Calculated properties

[r2SCAN] Cu₃AsS₄ (P4̄3m, cubic) (remark: doubtful): lowest optical phonon at the zone centre (negative if imaginary) = 79.03 cm⁻¹